Calculated properties

V2Te3 in #167 | HSE | maximum site-projected spin moment: 2.144 μB
La4MnOS6 in #186 | LDA (remark: not the ground state) | maximum site-projected spin moment: 4.560 μB
pyrochlore indium germanate, Ru incorporated on the Ge sublattice (RuGe), 1 in 8 | BEEF-vdW (remark: doubtful: differences from other cells or methods may come from unequal k-meshes, smearings or other settings) | maximum site-projected spin moment: 1.497 μB
Sr2CuCrO3S in P4/nmm, (100) surface, 9.7 Å film | HSE | maximum site-projected spin moment: 2.510 μB
(110) Ba2PoMnO6 surface in #225, 11.6 Å film | HSE12 (remark: not the ground state) | maximum site-projected spin moment: 2.881 μB
Cu2ZnGaTe4 in #121, Mn incorporated on the Cu sublattice (MnCu), 1 in 8 | HSE | maximum site-projected spin moment: 4.536 μB
Cs2CuMnI2Cl4 in #69 | TM | maximum site-projected spin moment: 4.189 μB
MnGeN2 in Pna21 | GGA-PBEsol | maximum site-projected spin moment: 3.656 μB; vs observed: ordered moment = 3.5 μB (for Mn, 298 K)
LiLa2MoO6 in #14 | r²SCAN | maximum site-projected spin moment: 0.555 μB
(11-20) RbHoS2 surface in #166, 6.0 Å film | GGA-PBEsol (remark: not the ground state) | maximum site-projected spin moment: 3.793 μB
B2 MnPd in Pm-3m, Na substituting for Pd, 1 in 16 | r²SCAN (remark: doubtful: the result may have an error that comes from the set-up or the analysis) | maximum site-projected spin moment: 4.291 μB
K4RhO5 in #79 | r2SCAN+rVV10 | maximum site-projected spin moment: 1.254 μB
Y6MoO12 in #148, Hf incorporated on the Y sublattice (HfY), 1 in 12 | B1WC (remark: doubtful: differences from other cells or methods may come from unequal k-meshes, smearings or other settings) | maximum site-projected spin moment: 0.825 μB
Rb2AgFeF6 in #225, Hg incorporated on the Ag sublattice (HgAg), 1 in 4 | PBEsol+SOC (remark: not the ground state) | maximum site-projected spin moment: 4.085 μB | largest orbital moment magnitude on any atom: 0.057 μB
MnCrF5 in C2/c | r2SCAN+rVV10 | maximum site-projected spin moment: 4.326 μB
scheelite-type praseodymium arsenate | GGA-PBEsol | maximum site-projected spin moment: 1.889 μB